DFT results

PBEsol predicts that Al impurity at the Σ9 (221)[1-10] symmetric tilt grain boundary in face-centered cubic Cu (1 solute atom per 0.77 nm²) (remark: the same calculation in r2SCAN missed its lab check) has a segregation energy from a substitutional site in bulk Cu (negative if bound) (most stable site) of -0.05 eV.